Calculated properties

The (100) surface of orthorhombic MgSiN2 [Pna21] (13.3 Å film) was studied in HSE06@PBE, where its IP equals 5.70 eV. The (010) surface of SnGe4Te5 [Cm] (6.3 Å film) was studied in DFT (PBEsol) (remark: doubtful: the cell's symmetry or starting geometry may have kept it from a lower structure), where its IP equals 4.68 eV. A (10-11)-oriented surface of GeSb<sub>2</sub>Se<sub>2</sub>Te<sub>2</sub> [R-3m, no. 166] (10.6 Å thick film) was studied in r2SCAN+rVV10, where its IP equals 4.63 eV. A (11-20)-oriented surface of ordered ZnSe<sub>0.5</sub>Te<sub>0.5</sub> [P3m1, no. 156] (4.1 Å thick film) was studied in PBE+D3, where its IP equals 5.75 eV. A (001)-oriented surface of B1 LiCl (12.8 Å thick film) was studied in DFT (PBE), where its IP equals 7.05 eV. The (001) surface of YNbO4 [P21] (10.6 Å film) was studied in DFT (PBE), where its IP equals 3.52 eV. A (110)-oriented surface of anatase HfO<sub>2</sub> [I4<sub>1</sub>/amd, no. 141] (7.1 Å thick film) was studied in HSE06@PBE, where its IP equals 7.19 eV. Within LAK, a (11-20)-oriented surface of Mg<sub>2</sub>AsCl [R3m, no. 160] (4.4 Å thick film) is found to have an IP of 5.58 eV. A (11-20)-oriented surface of Na<sub>3</sub>Cl<sub>2</sub>Br [P-6m2, no. 187] (4.0 Å thick film) was studied in DFT (PBE), where its IP equals 6.99 eV. Within DFT (PBEsol), a (010)-oriented surface of HfLi<sub>2</sub>O<sub>3</sub> [C2/c, no. 15] (13.4 Å thick film) is found to have an IP of 5.50 eV. An ultrathin sheet of CdI2-type HfSe<sub>2</sub> (4 layers thick) was studied in DFT (LDA), where its IP equals 5.53 eV. An ultrathin sheet of Zr<sub>4</sub>Se<sub>4</sub>TeS<sub>3</sub> was studied in DFT (PBE) (remark: doubtful), where its IP equals 5.61 eV.